According to r2SCAN+rVV10, the reaction Si-OH + H2S → Si-SH + H2O of one molecule with one Si-OH bond in amorphous SiO2 with one OH group per six Si atoms (Si36O75H6 model) (at one 1.61 Å bond picked for a low transition state, with the attacked Si bonded to 4 O, and the leaving O to 1 H and 1 Si at an angle of 119° to the bond, with the molecule beside it, before it reacts) (remark: the glass is a bond-switching model) has a net atomic charge on the attacked Si (Bader) of 3.26 e, a Bader effective charge of the departing O atom of -1.45 e, a partial charge (Bader) on the molecule's S of 0.04 e and a Bader charge on the transferred H atom of -0.02 e.

According to DD-PBE0 on HSE06 geometries, the B_C-B_C associate in zincblende SiC (3C, q = -1, S = 1/2, approx. C2v) has a total boron spin population of 0.46 electrons, a total carbon spin population of 0.26 electrons and a total silicon spin population of 0.27 electrons.

At the r2SCAN+rVV10 level, a surface Zr atom (bonded to 6 O, and to O of the adsorbate; 1.1 Å below the adsorbate-free surface's top heavy atom; one of 3 alike) beside reacted Ti(OiPr)4 (split into C9H21O3Ti (on O and Zr) and C3H7O (on Zr)) on clean monoclinic ZrO2(-111) slab (surface coverage 0.56 nm⁻²) (remark: other products may be lower) shows a shortest Zr-O bond distance of 2.07 Å, a maximum Zr–O bond length of 2.23 Å and a length of the Zr-O bond to the adsorbed species of 2.28 Å.

At the DFT-PBEsol level, randomly distributed substitutional Co on Si sites in Co2Si (No. 62) (defect site fraction 6.2/100 overall, 19% on Si sites, spin-polarized with FM initial guess) shows a root-mean-square displacement of atoms from their ideal lattice positions of 0.05 Å and a largest principal strain against the perfect crystal at equal volume, in any cell, uncertain by up to 2 points of 0.5 %.

According to optB88-vdW//rev-vdW-DF2, SiH3Cl adsorbed on Cl-precovered (9.1 nm⁻²) Si-terminated NbSi2(10-12) (simulation cell of 1.53 nm² in the surface plane) (remark: the same calculation in rev-vdW-DF2 missed its lab check on clean surfaces; the surface itself rearranges; the layer rearranges into a lower form than its reference; an adsorbed state may be short-lived; the layer has a lower arrangement that the search missed; the search may have missed a lower arrangement of the layer; may include a further rebuilding of the surface; it binds differently on the clean surface) has a coverage-induced change in adsorption energy from the clean surface (positive if weaker) of 0.46 eV.

At the DFT-r2SCAN level, a (110) slab of TiO2 (No. 136) (rutile structure, 16.3 Å thick slab, O-terminated on both sides, relaxed in a (1×1) surface cell, cleaved between atomic planes 0.71 Å apart, O atom 1.11 Å below the topmost atom) (remark: may depend on the slab's thickness) shows a z − z_bulk (z along the outward surface normal) of 0.15 Å, a displacement parallel to the surface from the ideal bulk site of 0.04 Å, a Bader effective charge Q of -1.20 e and a d_min(O-Ti) of 1.938 Å.

At the rev-vdW-DF2//r2SCAN+rVV10 level, the ligand transfer F* + GeCl4 → Cl* + GeFCl3, which hands Cl to a top Mg atom (originally bonded to 5 F) on MgF2 (110) surface (lateral cell area of 1.58 nm²) (remark: r2SCAN+rVV10 missed its lab check on barriers; the products lie above the transition state; the saddle covers only part of the step) shows a ΔE‡ relative to the adsorbed state of 0.48 eV and an E_TS relative to the separated reactants of -0.12 eV.

According to harmonic transition-state theory on optB88-vdW//rev-vdW-DF2, dissociation of adsorbed Al(N(CH3)2)(C2H5)2 into adsorbed Al(C2H5)2 and adsorbed N(CH3)2 on Al-terminated D023-ZrAl3(110) (remark: the same calculation in rev-vdW-DF2 missed its lab check on barriers; a stray imaginary mode, so a lower structure may lie near; a reactant or product has no intact minimum; further bonds break past the saddle) has a log10(k_f/s⁻¹) at 200 °C of 7.6, a log10(k_f/s⁻¹) at 300 °C of 8.7, a log10(k_f/s⁻¹) at 400 °C of 9.5 and a log10 of the fraction of gas-phase collisions with the surface that lead to reaction at 300 °C of 0.0.